First-principles data

We ran r²SCAN+rVV10 with HSE06 band edges on an Er-on-Ge substitution in cristobalite-like GeSe$_2$ (I$\bar{4}$2d) (remark: a further charge may be stable; this method missed its lab check) and found that its highest stable charge is 1 e and its lowest stable charge is -1 e.

We ran DD-RSH-CAM on a Ca-on-La substitution in C-type La$_2$O$_3$ (24d Wyckoff site with 6 oxygen neighbors, average site–O distance 2.45 Å) (remark: this method missed its lab check) and found that its highest stable charge is 2 e and its lowest stable charge is -1 e.

We ran DFT-HSE06 on a Pd-on-Y substitution in trigonal YOF (remark: a further charge may be stable) and found that its highest stable charge is 1 e and its lowest stable charge is -3 e.

When a Pt-on-Zn substitution in ZnTe (F$\bar{4}$3m) is calculated with DFT-HSE06, the highest stable charge is 1 e and the lowest stable charge is -2 e.

When Si on P's site in GaAl3P4 (P-43m) (an ordered alloy) is calculated with DFT-HSE06 (remark: not checked against measurements), the highest stable charge is 1 e and the lowest stable charge is -1 e.

When Mn on B's site in BN (F-43m) is calculated with DFT-HSE06 (remark: this method missed its lab check), the highest stable charge is 2 e and the lowest stable charge is -1 e.

We ran DD-RSH-CAM on a Rh-on-B substitution in zinc-blende BAs (remark: a charge may not be stable) and found that its highest stable charge is 2 e.

We ran r²SCAN with HSE06 band edges on a Li interstitial in w-InN (remark: a lower state may be missing; this method missed its lab check) and found that its highest stable charge is 1 e and its lowest stable charge is 0.00 e.

We ran r²SCAN with HSE06 band edges on an Ag interstitial in tetragonal BaTiO$_3$ (remark: the perfect host is probably unstable at 0 K; a further charge may be stable; a lower state may be missing) and found that its highest stable charge is 3 e and its lowest stable charge is 0.00 e.

We ran r²SCAN with HSE06 band edges on a Co interstitial in HfZrO$_4$ (Cmmm) (remark: a lower state may be missing; a further charge may be stable) and found that its highest stable charge is 4 e and its lowest stable charge is -1 e.

We ran DFT-HSE06 on an Er-on-Ge substitution in Ge$_4$SeS$_3$ (P$\bar{1}$) (ordered alloy, Wyckoff position 2i, coordinated by 3 S at an average distance of 2.44 Å) (remark: a further charge may be stable; this method missed its lab check) and found that its highest stable charge is 1 e and its lowest stable charge is 0.00 e.

We ran r²SCAN+rVV10 with HSE06 band edges on a Si-on-Sb substitution in GaAlSb$_2$ (P$\bar{4}$m2) (alloy with ordered site occupancies) (remark: this method missed its lab check) and found that its highest stable charge is 0.00 e and its lowest stable charge is -1 e.